Computed values

We ran r²SCAN on orthorhombic Al8Cu2AuAg in C222 and found that its mean atomic volume is 16 Å^3/atom.
When cadmium incorporated on the magnesium sublattice (CdMg) in tetragonal Lu2MgS4 in I41/amd (on 1 of 4 sublattice sites) is calculated with SevenNet-l3i5 (machine-learned potential), the substitutional energy is 1.5 eV.
When Sc2TiSiO7 in Cm is calculated with GGA-PBE, the VRH shear modulus G is 57.11 GPa, the isotropic Young's modulus in the Voigt–Reuss–Hill (VRH) scheme is 151.0 GPa, the polycrystalline Poisson's ratio ν (Hill average) is 0.322, the polycrystalline longitudinal sound velocity is 8.082 km/s and the polycrystalline shear wave velocity is 4.144 km/s.
When trigonal ordered CuIn0.5Ga0.5O2 in P-3m1 is calculated with GGA-PBE, the incompressibility is 130 GPa.